{"formula": "C", "sg": "Fd-3m", "case": "Ni on C's site, charge 0, spin 1, about C3v symmetry, nucleus: C with 3 C at 1.51 Å and 1 Ni at 1.77 Å, 1.77 Å from the atom with the most spin", "xc": "DD-PBE0 on HSE06 geometries", "isotropic HFCC for ¹³C [MHz]": -9.02, "¹³C anisotropic hyperfine parameter b (A∥ = a + 2b) [MHz]": -1.66, "spin-up minus spin-down electron count in the atom's Voronoi cell [electrons]": -0.028}